Calculated properties

We ran optB88-vdW//r2SCAN+rVV10 on the reaction [C4H10Si]H* + MoCl5 → [C4H10Si]MoCl4* + HCl at a full inhibitor layer of butylsilane (bound by SiH3(nBu) → SiC4H11* + ½ H2; 5.6 per nm²), less one molecule per cell, on bare TiN(100) (1.78 nm² cell) (remark: not checked against measurements; a lower path may exist; from a constrained structure, not a true saddle; other bonds change too; the true top may be higher) and found that its apparent activation energy relative to the separated reactants is 2.21 eV.

When the reaction Hf(NMe2)4 → HfC8H24N4(H)* (in which the surface's O-H bond parts, with what it took from the surface in brackets; Hf(NMe2)4 = tetrakis(dimethylamido)hafnium) at a full inhibitor layer of butanoic acid (bound by nPrCOOH + OH* → C4H7O2* + H2O; 5.0 per nm²), less one molecule per cell, on amorphous HfO₂ surface bearing 6.7 OH groups per nm² (1.19 nm² cell) is calculated with optB88-vdW//r2SCAN+rVV10 (remark: not checked against measurements; one patch of a glass that a learned potential made), the apparent activation energy relative to the separated reactants is -0.09 eV and the Ea from the adsorbed state is 1.05 eV.

When the reaction HfCl4 → HfCl3* + Cl* at a full inhibitor layer of 1,3-diisopropylimidazol-2-ylidene (bound by IiPr → C9H15N2* + ½ H2; 1.9 per nm²), less one molecule per cell, on bare Ru(0001) (1.57 nm² cell) is calculated with optB88-vdW//r2SCAN+rVV10 (remark: not checked against measurements), the apparent activation energy relative to the separated reactants is -2.74 eV, the Ea from the adsorbed state is 0.09 eV, the change in transition-state energy due to the inhibitor (inhibited − uninhibited, most favorable site on each) is -0.49 eV and the ΔEr for forming the adsorbed products from the non-interacting reactants is -2.78 eV.

We ran rev-vdW-DF2//r2SCAN+rVV10 on the reaction [C4H9S]* + HfCp(OMe)3 → OMe* + [C4H9S]Hf(C5H5)(OMe)2 (HfCp(OMe)3 = (cyclopentadienyl)trimethoxohafnium) at a full inhibitor layer of butanethiol (bound by BuSH → C4H9S* + ½ H2; 6.1 per nm²), less one molecule per cell, on clean W(110) surface (1.48 nm² cell) (remark: not checked against measurements; from a constrained structure, not a true saddle; the reference layer relaxed to a lower form) and found that its apparent activation energy relative to the separated reactants is 3.31 eV and its Ea from the adsorbed state is 3.95 eV.

We ran rev-vdW-DF2//r2SCAN+rVV10 on the reaction [C6H5FN]* + HfCl4 → Cl* + [C6H5FN]HfCl3 at a full inhibitor layer of FC6H4NH2 (bound by FC6H4NH2 → C6H5NF* + ½ H2; 5.4 per nm²), less one molecule per cell, on clean Cu(111) surface (1.48 nm² cell) (remark: not checked against measurements; a lower path may exist; from a constrained structure, not a true saddle; the top may be a constrained point on the way into the layer) and found that its apparent activation energy relative to the separated reactants is 1.18 eV.

We ran HSE06-D3(BJ)//r2SCAN+rVV10 on the reaction [C10H22Si]H* + RuO4 → [C10H22Si]ORuO2(OH)* at a full inhibitor layer of (dimethylamino)dimethyl(octyl)silane (bound by SiMe2(nOct)(NMe2) + H* → SiC10H23* + C2H7N; 2.8 per nm²), less one molecule per cell, on amorphous SiO₂ surface bearing 4.1 OH groups per nm² (1.45 nm² cell) (remark: not checked against measurements; its electronic state is in doubt; one patch of a glass that a learned potential made; the reference layer relaxed to a lower form; the slab has a lower form) and found that its apparent activation energy relative to the separated reactants is 0.48 eV and its Ea from the adsorbed state is 0.97 eV.